Formula  Space group  System  Theory  Remark  Result
an O vacancy near the interface of Al2O3 on GaN(0001)  -  4.8 Å into the amorphous Al2O3 from interface 1, the Ga face, (0001), of GaN against Al2O3, at a site bonded to 3 Al  HISS  one site in one model; not converged with the cell's size; a lower structure may be missing; the same calculation in HSE06 missed its lab check  Hubbard U of the defect level, U_eff, with q = +1 as the middle charge state -1.10 eV
Pd + Pd system (two neutral atoms in free space)  -  lowest state found, impact parameter b = 0, vs. E_cm  scalar-relativistic MP2  not checked against measurements  classical turning point at 1 eV 1.944 Å; classical turning point at 3 eV 1.831 Å; classical turning point at 10 eV 1.642 Å; classical turning point at 30 eV 1.432 Å; classical turning point at 100 eV 1.169 Å; classical turning point at 300 eV 0.927 Å
Zr3Rh5  Cmcm  r2SCAN structure, axes b < c < a  r2SCAN with spin–orbit coupling + Boltzmann transport with a constant mean free path  not checked against measurements  transverse orbital magnetoresistance Δρ/ρ at Bλ = 100 T nm (averaged over three axes) 2.3 %; transverse orbital magnetoresistance Δρ/ρ at Bλ = 1000 T nm (averaged over three axes) 47 %; ordinary (orbital) longitudinal magnetoresistance averaged over three axes at a field–mean-free-path product of 100 T nm 0.65 %; ordinary (orbital) longitudinal magnetoresistance averaged over three axes at a field–mean-free-path product of 1000 T nm 15 %
monoclinic hafnium oxide  -  Ti–O complex (Ti_Hf–O_i), defect charge +2, C1 point symmetry  RPBE at r2SCAN's lattice  -  mean O–O distance (defect O to 2 neighbours) 1.487 Å
dissociative electron ionisation of an isolated BiF molecule (products: Bi, F⁺, 2 e⁻)  -  -  CCSD(T)//ωB97X-D3(BJ)  not checked against measurements  reaction threshold energy from thermochemistry at 0 K 21.18 eV
amorphous InGaZnO4  -  In atom (bonded to 6 O at 2.07 to 2.28 Å), defect-free, quenched sample 6  LAK on r2SCAN geometries  such values missed their lab check, which had only other elements; a learned potential made the glass  indium-115 quadrupolar coupling C_Q 178 MHz
the gas-phase reaction ZnH(NHtBu) → ZnH(NH2) + Me2C=CH2  -  -  r2SCAN-D4//PBE0-D3(BJ)  not checked against measurements  ΔrH(298 K) 62.3 kJ/mol
clean W(110) surface  -  reaction Mo(PhEt)2 → C16H19Mo* + H* (by C-H scission; Mo(PhEt)2 = bis(ethylbenzene)molybdenum) at a full inhibitor layer of butanethiol (bound by BuSH → C4H9* + S* + ½ H2; 2.7 per nm²), less one molecule per cell,, supercell area of 1.48 nm²  optB88-vdW//r2SCAN+rVV10  not checked against measurements  barrier height measured from the adsorbed state 0.53 eV